Computed values

Mo3Si (Pm-3n), gold diffusion via vacancies, replacing molybdenum, with a molybdenum-site vacancy as its partner; r²SCAN; Bader charge of Au (at the transition state) -0.97 e; magnetic moment of Au (at the transition state) 0 μB; relaxation volume (at the transition state) 0.9 Å³; shortest Au-Si distance (at the transition state) 2.51 Å; shortest Au-Mo distance (at the transition state) 2.61 Å
IrAl (Pm-3m), gold diffusion via vacancies, replacing iridium, with an iridium-site vacancy as its partner; r²SCAN; Bader charge of Au (in the lowest state) -1.62 e; magnetic moment of Au (in the lowest state) 0 μB; relaxation volume (in the lowest state) -0.5 Å³; shortest Au-Al distance (in the lowest state) 2.59 Å; shortest Au-Ir distance (in the lowest state) 2.95 Å
WC (P-6m2), Au on W's site; r²SCAN; Bader charge of Au 0.01 e; magnetic moment of Au 0 μB; relaxation volume 3.2 Å³; shortest Au-C distance 2.34 Å; shortest Au-W distance 2.82 Å
Au_i in amorphous Al2O3, q = +1, average of the lowest-energy sites of the cells; r²SCAN (remark: a learned potential made the glass); Bader charge of Au 0.36 e; net spin moment 0.0 μB
MoP (P-6m2), Au migration by the vacancy mechanism, on P's site, paired with a vacancy of P; r²SCAN; Bader charge of Au (in the lowest state) -0.82 e; magnetic moment of Au (in the lowest state) 0 μB; relaxation volume (in the lowest state) 2.7 Å³; shortest Au-Mo distance (in the lowest state) 2.58 Å; shortest Au-P distance (in the lowest state) 3.09 Å